Computed values

reaction CH3CHFCH3(g) + e⁻ → CH3CHF(g) + CH3⁻(g), parent molecule: 2-fluoropropane by PBE0-D3(BJ)//ωB97X-D3(BJ) (remark: not checked against measurements) → thermochemical threshold energy at 0 K 3.82 eV
the gas-phase dissociative electron attachment e⁻ + CrO2H2 → Cr(O)H2⁻ + O by B2GP-PLYP-D3(BJ)//ωB97X-D3(BJ) (remark: not checked against measurements; the double hybrid and the other functionals disagree) → thermochemical threshold energy at 0 K 4.38 eV